tungsten carbide (WC) [#187], vacancy-assisted Au migration, occupying the C lattice site, associated with a missing C atom
functional: PBEsol on r2SCAN geometries
remark: not checked against measurements; an upper bound; activation energies built on it missed their lab check
E_m in the (001) plane: 3.85 eV
upper-bound activation energy for migration in three dimensions: 4.98 eV
peak energy of the highest impurity–vacancy exchange step, measured from the most strongly bound impurity–vacancy pair: 1.99 eV

ruthenium monosilicide (RuSi) [#221], vacancy-assisted Cu migration, occupying the Si lattice site, associated with a missing Si atom
functional: RPBE on r2SCAN geometries
remark: not checked against measurements; activation energies built on it missed their lab check
activation energy for migration in three dimensions: 1.99 eV
peak energy of the highest impurity–vacancy exchange step, measured from the most strongly bound impurity–vacancy pair: 1.99 eV

diffusion of the pair of substitutional B and a vacancy on Si sites along the (114)[1-10] symmetric tilt grain boundary in C11b MoSi2
functional: RPBE
remark: not checked against measurements
energy barrier to migration along [1-10]: 1.33 eV
energy barrier to migration along [22-1]: 2.44 eV
excess migration barrier over bulk for the easiest direction: 0.78 eV
migration barrier in the easiest direction minus the bulk's, plus the segregation energy: -2.39 eV

alpha-calcium fluoride, diffusion of interstitial K, path: the lowest for long-range travel, charge +1
functional: HSE06 hybrid DFT
remark: not checked against measurements
migration energy barrier: 2.18 eV
migration volume (positive if pressure raises the barrier): 9.2 Å3
rate of change of the diffusion barrier with equibiaxial tensile strain in the (001) plane, lowest value over orientations: -86 meV/%
rate of change of the diffusion barrier with equibiaxial tensile strain in the (001) plane, highest value over orientations: -63 meV/%
minimum strain derivative of the migration barrier over orientations, uniaxial stress along [110] (tensile strain positive): -81 meV/%
highest change in migration barrier per unit tensile strain over all orientations, uniaxial stress along [110]: 48 meV/%

diffusion of the Al self-interstitial along the coincidence interface of RuAl(110) with Ti(0001), surface cell ratio 10:18, misorientation 5.3°, Ti strain ε1 = -2.2%, ε2 = -4.2%
functional: r2SCAN meta-GGA
remark: this method missed its lab check; an idealized interface; metastable, as the host can rebuild around the defect; a path might leave an antisite behind; may depend on the cell's width
energy barrier to migration along [001]: 2.24 eV
energy barrier to migration along [1-10]: 2.24 eV

Ni2Si [Pnma], Pd migration by the vacancy mechanism, on Ni's site, paired with a vacancy of Ni, axes b < a < c
functional: r2SCAN meta-GGA
remark: not checked against measurements; activation energies built on it missed their lab check
activation energy for migration in the [010] direction: 1.46 eV
upper bound on the migration barrier within the (100) plane: 1.49 eV
upper-bound activation energy for migration in three dimensions: 1.66 eV
peak energy of the highest impurity–vacancy exchange step, measured from the most strongly bound impurity–vacancy pair: 0.92 eV

nickel disilicide (NiSi2) [#225], vacancy-assisted Sb migration, occupying the Si lattice site, associated with a missing Si atom
functional: optB86b-vdW on r2SCAN geometries
remark: not checked against measurements; an upper bound; activation energies built on it missed their lab check
activation energy for migration in three dimensions: 1.36 eV
peak energy of the highest impurity–vacancy exchange step, measured from the most strongly bound impurity–vacancy pair: 0.92 eV

diffusion of the interstitial H along the Σ5 (310)[001] symmetric tilt grain boundary in fluorite CoSi2
functional: DFT (PBEsol)
remark: not checked against measurements
energy barrier to migration along [001]: 0.79 eV
energy barrier to migration along [1-30]: 1.11 eV
excess migration barrier over bulk for the easiest direction: 0.48 eV
migration barrier in the easiest direction minus the bulk's, plus the segregation energy: -0.28 eV

diffusion of the interstitial B in bulk Al3Sc
functional: DFT (PBEsol)
remark: the same calculation in r2SCAN missed its lab check
activation energy for migration: 1.64 eV

niobium disilicide (NbSi2) [#180], vacancy-assisted Al migration, occupying the Si lattice site, associated with a missing Si atom
functional: PBEsol on r2SCAN geometries
remark: not checked against measurements; activation energies built on it missed their lab check
activation energy for migration in the [001] direction: 0.83 eV
upper-bound activation energy for migration in three dimensions: 0.96 eV
peak energy of the highest impurity–vacancy exchange step, measured from the most strongly bound impurity–vacancy pair: 0.75 eV

rhodium aluminide (RhAl) [#221], vacancy-assisted In migration, occupying the Rh lattice site, associated with a missing Rh atom
functional: optB86b-vdW on r2SCAN geometries
remark: not checked against measurements; an upper bound; activation energies built on it missed their lab check
activation energy for migration in three dimensions: 3.22 eV
peak energy of the highest impurity–vacancy exchange step, measured from the most strongly bound impurity–vacancy pair: 0.98 eV

tantalum nitride (TaN) [#189], diffusion of interstitial Sn
functional: r2SCAN meta-GGA
remark: not checked against measurements
activation energy for migration in the [001] direction: 3.51 eV
upper-bound activation energy for migration in three dimensions: 4.15 eV

diffusion of the pair of substitutional W and a vacancy on Si sites in bulk C54 TiSi2
functional: r2SCAN meta-GGA
remark: not checked against measurements
activation energy for migration: 0.97 eV

gold (Au), diffusion of interstitial C, path: the lowest for long-range travel
functional: DFT (PBEsol)
migration energy barrier: 0.52 eV

ScAl [#221], vacancy-assisted Nb migration, occupying the Al lattice site, associated with a missing Al atom
functional: RPBE on r2SCAN geometries
remark: not checked against measurements; the whole cell distorts, so it may depend on the cell's size; an upper bound; activation energies built on it missed their lab check
activation energy for migration in three dimensions: 2.58 eV
peak energy of the highest impurity–vacancy exchange step, measured from the most strongly bound impurity–vacancy pair: 2.10 eV

tungsten disilicide (WSi2) [#139], vacancy-assisted Pd migration, occupying the Si lattice site, associated with a missing Si atom
functional: r2SCAN meta-GGA
remark: not checked against measurements; activation energies built on it missed their lab check
E_m in the (001) plane: 0.61 eV
upper-bound activation energy for migration in three dimensions: 2.26 eV
peak energy of the highest impurity–vacancy exchange step, measured from the most strongly bound impurity–vacancy pair: 0.20 eV

magnesium oxide (MgO), Be–vacancy pair moving on the Mg sublattice, path: the lowest for long-range travel, charge -2
functional: r2SCAN meta-GGA
remark: not checked against measurements
migration energy barrier: 1.97 eV

titanium monosilicide (TiSi) [#62], diffusion of interstitial Li, b < c < a
functional: PBEsol on r2SCAN geometries
remark: not checked against measurements
activation energy for migration in the [010] direction: 1.64 eV
activation energy for migration in three dimensions: 2.08 eV
highest saddle-point energy along the Li diffusion path relative to bulk Li: 4.33 eV

vanadium nitride (VN) [#187], vacancy-assisted Au migration, occupying the V lattice site, associated with a missing V atom
functional: RPBE on r2SCAN geometries
remark: not checked against measurements; a structure wasn't relaxed in its final electronic state; activation energies built on it missed their lab check
E_m in the (001) plane: 3.00 eV
upper-bound activation energy for migration in three dimensions: 3.00 eV
peak energy of the highest impurity–vacancy exchange step, measured from the most strongly bound impurity–vacancy pair: 2.32 eV

diffusion of the interstitial O along the coincidence interface of Al3Sc(111) with N-terminated TiN(111), lattices matched 1:4 by surface cells, in-plane rotation 0°, TiN lattice strained to fit by -3.4% and -3.4%
functional: RPBE
remark: the same calculation in r2SCAN missed its lab check; an idealized interface
energy barrier to migration along [10-1]: 0.94 eV
energy barrier to migration along [-12-1]: 0.94 eV
excess migration barrier over bulk for the easiest direction: 0.42 eV
migration barrier in the easiest direction minus the bulk's, plus the segregation energy: -0.45 eV

V2N [P-31m], Ti migration by the interstitial mechanism
functional: optB86b-vdW on r2SCAN geometries
remark: not checked against measurements; a lower path may be missing
activation energy for migration in three dimensions: 1.53 eV
highest saddle-point energy along the Ti diffusion path relative to bulk Ti: 5.97 eV
E_m for the direct interstitial mechanism, solute never residing on a host site: 1.04 eV

Nb4N3 [I4/mmm], Zr migration by the vacancy mechanism, on Nb's site, paired with a vacancy of Nb
functional: RPBE on r2SCAN geometries
remark: not checked against measurements; activation energies built on it missed their lab check
E_m in the (001) plane: 3.76 eV
upper-bound activation energy for migration in three dimensions: 4.14 eV
peak energy of the highest impurity–vacancy exchange step, measured from the most strongly bound impurity–vacancy pair: 2.85 eV

iridium oxide (IrO2) [#136], diffusion of interstitial Fe
functional: RPBE on r2SCAN geometries
remark: not checked against measurements
activation energy for migration in the [001] direction: 0.35 eV
activation energy for migration in three dimensions: 1.81 eV
highest saddle-point energy along the Fe diffusion path relative to bulk Fe: 2.54 eV

NiAl [Pm-3m], La migration by the vacancy mechanism, on Al's site, paired with a vacancy of Al
functional: r2SCAN meta-GGA
remark: not checked against measurements; activation energies built on it missed their lab check
activation energy for migration in three dimensions: 3.21 eV
peak energy of the highest impurity–vacancy exchange step, measured from the most strongly bound impurity–vacancy pair: 3.21 eV

rhodium silicide (RhSi) [#62], diffusion of interstitial Na, c > a > b
functional: r2SCAN meta-GGA
remark: not checked against measurements
activation energy for migration in the [010] direction: 1.16 eV
E_m in the (100) plane: 1.36 eV
activation energy for migration in three dimensions: 1.44 eV
highest saddle-point energy along the Na diffusion path relative to bulk Na: 5.55 eV
true interstitial energy above the ground-state configuration on a host lattice site: 0.15 eV
E_m for the direct interstitial mechanism, solute never residing on a host site: 1.22 eV

wurtzite beryllium oxide, Ni–vacancy pair moving on the Be sublattice, path: the lowest for long-range travel within one plane, charge -2
functional: HSE06 hybrid DFT
remark: not checked against measurements
migration energy barrier: 1.83 eV

Ti2CN [#141], diffusion of interstitial Pt, ordered phase of the alloy
functional: optB86b-vdW on r2SCAN geometries
remark: not checked against measurements
activation energy for migration in the [100] direction: 1.45 eV
activation energy for migration in three dimensions: 1.63 eV
highest saddle-point energy along the Pt diffusion path relative to bulk Pt: 10.47 eV
true interstitial energy above the ground-state configuration on a host lattice site: 1.08 eV
E_m for the direct interstitial mechanism, solute never residing on a host site: 0.38 eV

diffusion of the O vacancy along the (110) twin boundary in monoclinic HfO2, charge +2
functional: DFT (PBEsol)
remark: the same calculation in r2SCAN missed its lab check; no finite-size charge correction
energy barrier to migration along [001]: 0.74 eV
E_m in the plane, perpendicular to [001]: 0.85 eV
excess migration barrier over bulk for the easiest direction: -0.03 eV

niobium monocarbide (NbC) [#225], diffusion of interstitial Si
functional: RPBE on r2SCAN geometries
remark: not checked against measurements; the ideal crystal is unstable in this method
activation energy for migration in three dimensions: 2.85 eV
highest saddle-point energy along the Si diffusion path relative to bulk Si: 8.80 eV

anatase (titanium dioxide), diffusion of interstitial Pd, path: the lowest for long-range travel, charge +2
functional: r2SCAN meta-GGA
remark: not checked against measurements
migration energy barrier: 1.38 eV
migration volume (positive if pressure raises the barrier): 3.6 Å3
strain derivative of the migration barrier for biaxial strain in the (001) plane (tensile positive): 11 meV/%
minimum strain derivative of the migration barrier over orientations, uniaxial stress along [100] (tensile strain positive): -72 meV/%
highest change in migration barrier per unit tensile strain over all orientations, uniaxial stress along [100]: 81 meV/%

monoclinic zirconium dioxide [#14], diffusion of interstitial Mn, path: the lowest for long-range travel along one line, charge +2
functional: HSE06 hybrid DFT
remark: a change of spin could lower the barrier; not checked against measurements
migration energy barrier: 3.05 eV

Ni2Al3 [#164], vacancy-assisted Ag migration, occupying the Al lattice site, associated with a missing Al atom
functional: r2SCAN meta-GGA
remark: not checked against measurements; an upper bound; activation energies built on it missed their lab check
E_m in the (001) plane: 0.99 eV
upper-bound activation energy for migration in three dimensions: 1.68 eV
peak energy of the highest impurity–vacancy exchange step, measured from the most strongly bound impurity–vacancy pair: 0.83 eV